Computed values

Task: estimate the r2SCAN result for hcp Ru (11-21)[1-100] symmetric tilt grain boundary containing Si (substitutional at the most open Ru site, one solute per 0.84 nm²) (remark: this method missed its lab check).
Answer: segregation energy from a substitutional site in bulk Ru (negative if bound) -0.71 eV